DFT results

Formula & System & Functional & Remark & Result \\
\hline
unsupported 8-cation-layer Hf$_{0.5}$Zr$_{0.5}$O$_{2}$ ($\bar{1}$01) slab cleaved from the monoclinic P21/c phase & ordering: alternating Hf/Zr planes, in-plane lattice: relaxed, areas: as cut, adsorbates: none & one-shot HSE06 on r2SCAN+rVV10 orbitals and geometries & not checked against measurements; the k-mesh can miss a band edge & E$_{vac}$ − E$_{VBM}$ averaged over both surfaces 7.67 eV; electron affinity averaged over both surfaces 1.83 eV; calculated band-gap energy (counting any surface states) 5.8 eV \\
free-standing (100) slab of tetragonal (P42/nmc) ZrO$_{2}$ with 8 cation layers & Miller indices referred to a 3.6 × 3.6 × 5.2 Å cell, NH substituted for O, 1 per 37 Å² surface cell on each side & one-shot HSE06 on r2SCAN+rVV10 orbitals and geometries & this method missed its lab check; it may have no barrier to the lower form; sensitive to the arrangement of H; only metastable; the k-mesh can miss a band edge & bulk-referenced ionization potential (average of the two surfaces) 7.27 eV \\
unsupported 5-cation-layer HfO$_{2}$ (111) slab cleaved from the centrosymmetric orthorhombic Pbcn phase & Miller indices referred to a 4.9 × 5.7 × 5.2 Å cell, under +3% biaxial strain, clean surfaces & one-shot HSE06 on r2SCAN+rVV10 orbitals and geometries & not checked against measurements; the k-mesh can miss a band edge & E$_{vac}$ − E$_{VBM}$ averaged over both surfaces 7.61 eV; electron affinity averaged over both surfaces 2.06 eV; calculated band-gap energy (counting any surface states) 5.6 eV \\